According to r2SCAN meta-GGA, Cl substituting for S (7-fold site) in Na2PtS2 (Cmc21) (1 in 12) has a net μ_spin per cell of 1 μ_B and a largest on-site spin moment of 0.241 μ_B.
According to rVV10, Ge on the N site (Ge_N) in CuH6N2Br (#15) (1 in 12) (remark: doubtful: the moment doesn't fit the electron count, so bands are partly filled on this k-mesh) has a net μ_spin per cell of 0.667 μ_B and a largest on-site spin moment of 0.134 μ_B.